Calculated properties

* melt-quenched amorphous InGaZnO$_4$ (quench rate 3 K/ps), In atom (bonded to 6 O; 3.11 Å from the defect) at an O vacancy holding two H (charge 0; as two H on metals; the missing O was bonded to 2 In and 1 Ga; nearest metals Ga at 1.9 Å, In at 2.0 Å, In at 2.5 Å, Zn at 3.1 Å and Ga at 3.4 Å): LAK on r2SCAN geometries (remark: such values missed their lab check, which had only other elements; a learned potential made the glass) ¹¹⁵In NQCC (C_Q) 212 MHz